DFT results

4H-silicon carbide (space group P6$_3$mc), Y atom occupying a Si lattice site (Y$_\text{Si}$), at a cubic (k) Si lattice site, total spin moment 0 μB in the +1 charge state and 1 μB in the 0 charge state by HSE06 (remark: the spin is unsure; may be a broken-symmetry spin state; such energies were too low in their lab check) => vertical emission energy for radiative electron capture at charge state +1 2.52 eV, vertical optical transition energy for hole ionization at q = +1 0.62 eV
corundum (alumina), Pt interstitial defect (Pt$_\text{i}$), total spin moment of 1 μB in the -1 charge state and 0 μB in the -2 charge state, with a metastable structure in the -2 charge state by HISS (remark: one charge is never the lowest (negative U); such values missed their lab check) => vertical emission energy for radiative electron capture at charge state -1 0.95 eV, E$_{opt}$ (vertical), electron photoionization to the conduction band from charge -2 4.37 eV, vertical optical emission energy, defect to valence band, charge -2 before capture 5.08 eV, vertical optical transition energy for hole ionization at q = -1 8.49 eV
monoclinic HfO2 (space group P21/c), C on O's site next to La on Hf's site, on the O site with 4 Hf neighbours at a mean 2.20 Å, net spin 1 μB at charge -2 and 0 μB at charge -3, in a metastable form at charge -3 by DD-r2SCAN (remark: the pair isn't bound at some charges; the host also self-traps holes; such values missed their lab check) => vertical optical emission energy, defect to valence band, charge -3 before capture 3.52 eV, vertical optical transition energy for hole ionization at q = -2 5.47 eV
monoclinic zirconia (space group P2$_1$/c), La atom occupying a Zr lattice site (La$_\text{Zr}$), overall spin moment 3 μB when the defect charge is +2, 2 μB when it is +1 by HSE06 (remark: the same atoms are lower as another defect; such energies were too low in their lab check) => vertical emission energy for radiative electron capture at charge state +2 3.70 eV